Computed values

a SrZrO3/BaZrO3 heterostructure, (001) orientation, at the in-plane lattice constant of SrZrO3 was studied in a dielectric-dependent hybrid + spin-orbit coupling, where its hole barrier from SrZrO3 into BaZrO3 equals -0.119 eV, its calculated band gap E_g of SrZrO3 equals 5.93 eV and its calculated band gap E_g of BaZrO3 equals 5.28 eV.